First-principles data

crystal	symmetry	theory	result
VMn4P4	I4/m	PBEsol	ρ_calc 5.93 g/cc; N(EF) 0.61 per eV per atom
NaCeO2	I4_1/amd	r²SCAN	ρ_calc 5.18 g/cc; energy relative to competing phases -25 meV per atom; cohesive energy (E_coh) 5.58 eV per atom